Computed values

## near-interface O vacancy in SiO₂/Si₃N₄, 0.4 Å from interface 1 in a-SiO₂, coordinated by 2 Si
r2SCAN meta-GGA results
remark: one site in one model; shallow levels aren't counted; the carrier is trapped on other atoms nearby
most stable defect charge state with the Fermi energy at the amorphous Si₃N₄ valence-band edge: 0.00 e
stable charge state with the Fermi level at the conduction band minimum of a-Si₃N₄: -2 e